DFT results

- the reaction SiH3N(CH3)2* → N(CH3)2* + SiH3* on Si-terminated HfSi(210) (axes b < c < a): RPBE//rev-vdW-DF2 activation energy (Ea) relative to the adsorbed reactant state 0.65 eV, transition-state energy relative to the gas-phase reactant 0.04 eV
- (CH3)3CNH2(ads) → CH3C(CH2)(CH3)NH2(ads) + H(ads) on Mo(110) at a CH2CHCH2 precoverage of 2.7 nm⁻², surface cell area 1.12 nm²: optB88-vdW//rev-vdW-DF2 (remark: the same calculation in rev-vdW-DF2 missed its lab check on clean surfaces' barriers) activation energy (Ea) relative to the adsorbed reactant state 0.72 eV, transition-state destabilisation relative to the clean surface, both energies referenced to the gas (positive = less stable) 0.35 eV
- dissociation of adsorbed Si2H6 into SiH3SiH2* and H* on Si-terminated MoSi2(112) (tetragonal phase) bearing 9.7 CO per nm², surface cell area 1.24 nm²: rev-vdW-DF2 (remark: this method missed its lab check on clean surfaces' barriers; the surface itself rearranges; the layer has a lower arrangement that the search missed; the layer rearranges into a higher form than its reference, and a lower one may exist; may include a further rebuilding of the surface; a lower path may have been missed; the top lies below the separated reactants or products) activation energy (Ea) relative to the adsorbed reactant state 0.30 eV
- SiH3Cl* → SiH2Cl* + H* on a NiSi(111) slab (Ni/Si-terminated) with a preadsorbed Cp coverage of 1.9 nm⁻², surface cell area 1.54 nm²: rev-vdW-DF2 (remark: this method missed its lab check on clean surfaces' barriers; an adsorbed state may be short-lived; the surface itself rearranges) activation energy (Ea) relative to the adsorbed reactant state 0.26 eV
- Cl-loss step SiCl2I* → SiClI* + Cl* on the ScSi(010) slab (Sc/Si-terminated, bulk cell edges c < a < b): rev-vdW-DF2 (remark: this method missed its lab check) activation energy (Ea) relative to the adsorbed reactant state 0.12 eV
- surface reaction SiH4_ads → SiH3_ads + H_ads on Ti5Si3(0001), Si/Ti termination: r2SCAN+rVV10//rev-vdW-DF2 (remark: the same calculation in rev-vdW-DF2 missed its lab check; run without spin, with rev-vdW-DF2's change with spin added; the program warned about an electronic state; it probably has a faster way to split) activation energy (Ea) relative to the adsorbed reactant state 0.48 eV, transition-state energy relative to the gas-phase reactant -2.09 eV
- the reaction Al(CH3)2* → Al(CH3)* + CH3* on Al/Rh-terminated RhAl(110) precovered with 9.9 Al per nm², 1.01 nm² cell: RPBE//rev-vdW-DF2 (remark: the saddle is mainly another motion than the bond's breaking) activation energy (Ea) relative to the adsorbed reactant state 0.02 eV, activation barrier for the back reaction starting from separately adsorbed products 1.22 eV, transition-state destabilisation relative to the clean surface, both energies referenced to the gas (positive = less stable) 0.24 eV
- the reaction BF2* → BF* + F* on Rh(100): rev-vdW-DF2 (remark: this method missed its lab check) activation energy (Ea) relative to the adsorbed reactant state 0.74 eV